First-principles data

crystal & symmetry & system & method & result \\
\hline
Fe2Pd3Au & P4/mmm & (110) surface, 7.7 Å film & DFT-PBEsol & density of states within about 0.2 eV of the Fermi level 0.812 states/eV per atom; largest spin moment on one atom 3.185 μB \\
NbNi4P2 & P42/mnm & (001) surface, 8.8 Å film & SOGGA & density of states within about 0.2 eV of the Fermi level 0.790 states/eV per atom \\
Be$_2$Re & - & (10$\bar{1}$0)-oriented film, ≈11 Å thick, Be → Zn substitution at the outermost Be sites & hybrid DFT (HSE06) & density of states within about 0.2 eV of the Fermi level 0.286 states/eV per atom \\
ScHfN$_2$ & No. 123 & (110) face, 4.5 Å thick layer & DFT (LDA) & density of states within about 0.2 eV of the Fermi level 0.312 states/eV per atom \\